Calculated properties

Formula  Case  Method  Remark  Shortest H(adsorbate)-Hf(surface) bond length [Å]  Shortest Al(adsorbate)-O(surface) bond length [Å]  Largest change in aluminum-hydrogen bond length on adsorption [Å]  Largest change in aluminum-carbon bond length on adsorption [Å]
AlHMe2 adsorbed on amorphous HfO2 with 6.7 OH per nm²  coverage 0.84 per nm², intact  r2SCAN+rVV10  one small patch, and a learned potential made the glass  2.08  1.83  0.073  0.026